DFT results

Calculations on an extra In atom in organosilicate glass (SiCOH) with one methyl group to each Si (charge +1, Fermi level at mid-gap, mean over cells' lowest sites) with HSE06 on r2SCAN geometries (remark: not checked against measurements; the glass is a bond-switching model) yield a dissolution energy with respect to a free In atom of -1.16 eV. Calculations on Ru in an interstitial position in hexagonal V2AlC (No. 194) with RPBE on r2SCAN geometries (remark: not checked against measurements) yield a heat of solution of Ru from bulk ruthenium of 2.78 eV. Calculations on H trapped at a vacancy of Si in Ni2Si (Pnma) (H next to 5 Ni, including the vacancy's formation, H taken from H2 gas, removed Si referred to the pure element) with PBEsol on rescaled r2SCAN geometries (remark: not checked against measurements) yield an E_sol (no ZPE) of 2.02 eV and an energy of dissolution (r2SCAN ZPVE included) of 2.03 eV. Calculations on an extra K atom in silicon-rich hydrogenated amorphous silicon nitride (SiN:H) with 13% H (charge +1, Fermi level at mid-gap, mean over cells' lowest sites) with HSE06 on r2SCAN geometries (remark: not checked against measurements; the glass is a bond-switching model) yield a dissolution energy with respect to a free K atom of -2.01 eV. Calculations on Ti on Ta's site in TaC (Fm-3m) with PBEsol on r2SCAN geometries (remark: not checked against measurements) yield a heat of solution of titanium (references: bulk Ti and bulk Ta) of -0.93 eV. Calculations on Pt in an interstitial position in cubic TiN (No. 225) with RPBE on r2SCAN geometries (remark: not checked against measurements; it pushes an atom of N off its site) yield a heat of solution of Pt from bulk platinum of 10.22 eV. With RPBE on r2SCAN geometries, we obtain for W on Co's site in CoSi2 (Fm-3m) (remark: not checked against measurements) a heat of solution of tungsten (references: bulk W and bulk Co) of 3.11 eV. With r2SCAN, we obtain for Mg on the Al site in cubic NiAl (No. 221) (chemical potentials bounded by the elemental phases or spontaneous vacancy formation, competing compounds not considered) (remark: not checked against measurements) a dissolution energy of Mg from bulk Mg (Ni-rich) of -0.29 eV and a dissolution energy of Mg from bulk Mg (Al-rich) of 0.77 eV. Calculations on one CO molecule in low-density SiO2 glass (lowest-energy site in one cell, centered 3.31 Å from the nearest atom of the pristine glass, shortest contact C–O 3.21 Å) with r2SCAN on r2SCAN+rVV10 geometries (remark: not checked against measurements; the glass is a bond-switching model) yield an E(host + dissolved gas) − E(host) − E(free gas) of -0.12 eV. Calculations on an Li-atom interstitial in amorphous SiCN:H film material with hydrogen concentration of 21 at.% (charge state +1, EF at midgap, averaged over the lowest-energy site of each cell) with r2SCAN (remark: not checked against measurements; the glass is a bond-switching model; the guest binds to a flaw of the glass in some cells; the glass settled further in some cells) yield a formation energy with μ_Li = E(bulk Li) of -1.18 eV and a dissolution energy with respect to a free Li atom of -2.76 eV. Calculations on yttrium interstitial in amorphous Ta2N (largest interstitial voids as initial sites, relaxed, arithmetic mean over sites) with RPBE on r2SCAN geometries (remark: not checked against measurements; a learned potential made the glass; the glass settled further at some sites) yield a formation energy with μ_Y = E(bulk Y) of 0.27 eV. Calculations on Au on the Al site in tetragonal CuAl2 (No. 140) with r2SCAN (remark: not checked against measurements) yield a heat of solution of gold (references: bulk Au and bulk Al) of 0.14 eV. Calculations on H bound to the Ni vacancy in cubic Ni3Si (No. 221) (H adjacent to 5 Ni, relative to the vacancy-free host and H2 gas, pure Ni as reservoir for the removed Ni) with PBEsol on rescaled r2SCAN geometries (remark: not checked against measurements) yield an E_sol (no ZPE) of 0.97 eV and an energy of dissolution (r2SCAN ZPVE included) of 1.01 eV. With RPBE on r2SCAN geometries, we obtain for Fe on the Si site in orthorhombic NiSi (No. 62) (chemical potentials bounded by the elemental phases or spontaneous vacancy formation, competing compounds not considered) (remark: not checked against measurements) a dissolution energy of Fe from bulk Fe (Ni-rich) of 0.62 eV and a dissolution energy of Fe from bulk Fe (Si-rich) of 1.55 eV. Calculations on one N2 molecule in amorphous Si40O40N18C10H14 cell representing SiOCN with 11 at.% H (lowest-energy site in one cell, centered 2.78 Å from the nearest atom of the pristine glass, shortest contact N–H 2.70 Å) with PBE0-D3(BJ) on r2SCAN+rVV10 geometries (remark: not checked against measurements; the glass is a bond-switching model; for the intact gas, which may also react with the glass) yield an E(host + dissolved gas) − E(host) − E(free gas) of -0.27 eV. Calculations on substitutional Ru in tetragonal Ta (No. 136) (energetically preferred site among the inequivalent ones) with optB86b-vdW on r2SCAN geometries (remark: not checked against measurements) yield a heat of solution of Ru from bulk ruthenium of -0.95 eV.